Calculated properties

The reaction C3H8(g) → CH(CH3)2* + H* (dissociative adsorption; CH(CH3)2 goes to the Al atom and H to the N atom) at two bonded surface atoms (bare Al and bare N) on clean AlN(11-20) (1.07 nm² cell) was studied in r2SCAN+rVV10, where its length of the newly formed C–Al bond in the product equals 1.99 Å and its length of the newly formed H–N bond in the product equals 1.02 Å.